Computed values

[DFT-r2SCAN] TaW in Cmmm, no. 65 (remark: doubtful: it includes the strain energy of another functional's geometry): E − E(P2/m) = -10.09 meV/atom
[SevenNet-l3i5 (machine-learned potential)] ordered ZnS0.25Te0.75 in Pmm2, no. 25: E_f = -0.5 eV/atom
[revPBE] Zr4RuPt3Si4 in Pm, no. 6: DOS near E_F (about ±0.4 eV) = 0.515 states/eV per atom
[DFT-PBEsol] Na6S5O in P31m, no. 157, -1.5% biaxial strain in the (0001) plane: cell parameter a = 7.319 Å, cell length c = 5.235 Å, crystal density = 2.148 g/cm3, mean distance to the closest neighbouring atom = 2.257 Å, shortest center-to-vertex distance in the O coordination polyhedron = 1.713 Å, longest center-to-vertex distance in the O coordination polyhedron = 1.713 Å
[MACE-MPA-0+D3(BJ) (machine-learned potential)] Li8SnO6 (octalithium stannate) in P6_3cm, no. 185: E_f = -2.0 eV/atom
[DFT-HSE06] zincblende indium(III) antimonide, -0.5% uniaxial strain along [111] (remark: doubtful: the gap is so narrow that the bands may be crossed or inverted): calculated min. direct gap = 0.089 eV; vs experimental value: unstrained InSb (zincblende, F-43m): band gap = 0.18 eV (298 K)
[rev-vdW-DF2] ordered Si0.5Ge0.5 in R-3m, no. 166: cell volume per atom = 22 Å3/atom
[BLYP] CdHgSe2 in R3m: cell volume per atom = 32 Å3/atom
[HSE06@PBE] InSb3Se4Te2, two-dimensional crystal: calculated band gap = 0.9 eV
[DFT (LDA)] rocksalt titanium mononitride in Fm-3m, no. 225: DOS near E_F (about ±0.2 eV) = 0.387 states/eV per atom, mean Fermi speed = 7.545 10⁵ m/s, G_H = 215.7 GPa, VRH Young's modulus = 530.1 GPa, stiffness matrix element C11 = 695.2 GPa, stiffness matrix element C12 = 141.1 GPa; vs experimental value: shear modulus = 192 GPa (cubic), Young's modulus = 350 GPa, C11 = 625 GPa (cubic), C12 = 165 GPa (cubic)
[DFT-PBEsol] Li3SbAs2Cl2 in Fmm2, no. 42, at 3 GPa: cell parameter a = 7.929 Å, cell parameter along the b axis = 10.83 Å, cell length c = 6.852 Å, crystal density = 4.100 g/cm3, mean distance to the closest neighbouring atom = 2.591 Å
[SevenNet-l3i5 (machine-learned potential)] ordered Si0.5Sn0.5 in P3m1, no. 156, -1.5% biaxial strain in the (0001) plane, other dimensions held: strain-induced change in total energy = 4.315 meV/atom, half-trace of the in-plane stress tensor (compression negative) = -1.708 GPa